r2SCAN+D4+SOC predicts that neutral v_La (next to 3 P and 3 S) in La3P2S [P-3m1, #164] (54 atoms per supercell, pure elements as reference) (remark: doubtful: it includes the strain energy of another functional's geometry) has a formation energy E_f of 4.4 eV.
PBEsol predicts that a neutral Ta vacancy in TaSi3C4 [Amm2] (32-atom cell, from the pure elements) has a formation energy E_f of 2.7 eV.